Formula  Space group  Case  Method  Remark  Defect formation energy [eV]
Ca2Pd3AgAs4  P-4m2  neutral Ag interstitial, 40-atom cell, from the pure elements  r2SCAN+D3(BJ)-ATM+SOC  doubtful: it includes the strain energy of another functional's geometry  1.55
NiRh5Mg2B2  P4/mbm  neutral Mg vacancy, 40-atom supercell, referenced to the pure elements  HSE06  doubtful: it includes the strain energy of another functional's geometry  3.71
YLa6S8  I4/mmm  neutral La vacancy, 30-atom supercell, referenced to the pure elements  BEEF-vdW  doubtful: it includes the strain energy of another functional's geometry  2.36
Pt3CaB  Pm  neutral interstitial B, 30-atom supercell, referenced to the pure elements  PET-MAD-S 1.6 (machine-learned potential)  -  0.83
AlIn2Sc4N7  C2/m  neutral Sc antisite on the In site, 42-atom supercell, referenced to the pure elements  LDA  doubtful: it includes the strain energy of another functional's geometry  -4.60
Zn8IrMg3  P3m1  neutral Zn antisite on the Mg site (next to 3 Ir, 1 Mg and 12 Zn), 36-atom supercell, referenced to the pure elements  HSE06  doubtful: it includes the strain energy of another functional's geometry  0.74
VTiTa3C5  I4mm  neutral Ta vacancy (site 3 of 3), 50-atom supercell, referenced to the pure elements  PBEsol  -  4.76
ordered Cd0.875Zn0.125Se0.625Te0.375  Pm  neutral Zn antisite on the Te site (site 3 of 3), 32-atom supercell, referenced to the pure elements  LDA  doubtful: it includes the strain energy of another functional's geometry  3.38